DFT results

## CoCuAuNi2 (space group P4mm), -0.8% biaxial strain in the (001) plane
EAM (force field) results
E_strained − E_unstrained: 0.494 meV atom⁻¹
average in-plane stress (tensile positive): -0.833 GPa

## CdHg3Zn4Se8 (space group P3m1), +1.6% biaxial strain in the (10-10) plane, other dimensions held
PBEsol results
E_strained − E_unstrained: 5.072 meV atom⁻¹
average in-plane stress (tensile positive): 1.935 GPa

## orthorhombic Al4 Ir1 Ni2 Ru1 (space group Pmm2), +2.25% biaxial strain in the (001) plane
r²SCAN results
remark: doubtful
E_strained − E_unstrained: 14.61 meV atom⁻¹

## orthorhombic Al3 As1 N2 (space group Cmc2_1), +0.75% biaxial strain in the (001) plane
PET-OMAD-S (machine-learned potential) results
E_strained − E_unstrained: 1.415 meV atom⁻¹
average in-plane stress (tensile positive): 2.221 GPa

## monoclinic S10 Sn1 Ti4 (space group C2/m), +1.2% biaxial strain in the (001) plane
r2SCAN+D3(BJ) results
E_strained − E_unstrained: 1.476 meV atom⁻¹
average in-plane stress (tensile positive): 1.172 GPa

## monoclinic K4 Ni1 Pd1 S4 (space group C2/m), -3.6% biaxial strain in the (001) plane
r²SCAN results
E_strained − E_unstrained: 13.17 meV atom⁻¹
average in-plane stress (tensile positive): -2.556 GPa

## orthorhombic Hf1 N4 Ti1 V2 (space group Pmm2), -0.8% uniaxial strain along [001]
PET-OMat-S (machine-learned potential) results
E_strained − E_unstrained: 0.697 meV atom⁻¹
stress along the uniaxial loading direction (positive for tension): -2.913 GPa

## A15 trimolybdenum silicide, -1.5% uniaxial strain along [001]
r²SCAN results
E_strained − E_unstrained: 4.760 meV atom⁻¹
stress along the uniaxial loading direction (positive for tension): -6.919 GPa

## monoclinic C4 F4 N4 S1 Se3 Sn4 (space group Pm), -0.75% biaxial strain in the (001) plane
rev-vdW-DF2 results
E_strained − E_unstrained: 0.315 meV atom⁻¹
average in-plane stress (tensile positive): -0.276 GPa

## monoclinic In2 Se3 Zr1 (space group P2_1/m), -1.2% biaxial strain in the (010) plane
r2SCAN+rVV10 results
E_strained − E_unstrained: 1.572 meV atom⁻¹
average in-plane stress (tensile positive): -0.750 GPa

## SrCF (space group C2/m), -4.5% biaxial strain in the (001) plane
PET-MAD-S 1.6 (machine-learned potential) results
E_strained − E_unstrained: 24.32 meV atom⁻¹
average in-plane stress (tensile positive): -5.137 GPa

## tetragonal N4 Ta1 Zr4 (space group I4/m), +3% biaxial strain in the (001) plane, other dimensions held
PET-OMat-S (machine-learned potential) results
E_strained − E_unstrained: 35.37 meV atom⁻¹
average in-plane stress (tensile positive): 13.56 GPa

## monoclinic Sb3 Sc1 Se4 Te2 (space group Cm), -3% uniaxial strain along [010], other dimensions held
rev-vdW-DF2 results
E_strained − E_unstrained: 7.082 meV atom⁻¹
stress along the uniaxial loading direction (positive for tension): -2.681 GPa

## tetragonal zirconia (space group P4_2/nmc), +1.5% shear strain between [001] and [110]
PET-OMat-S (machine-learned potential) results
E_strained − E_unstrained: 0.168 meV atom⁻¹
τ: 0.293 GPa

## monoclinic Nb2 S10 Sn3 (space group C2/m), +4.5% shear strain between [010] and [100]
r2SCAN+D3(BJ) results
E_strained − E_unstrained: 4.939 meV atom⁻¹
τ: 1.989 GPa

## hexagonal Co1 In1 Ni2 Sb1 (space group P-6m2), -0.75% uniaxial strain along [1-100]
MACE-MPA-0 (machine-learned potential) results
E_strained − E_unstrained: 0.351 meV atom⁻¹
stress along the uniaxial loading direction (positive for tension): -0.972 GPa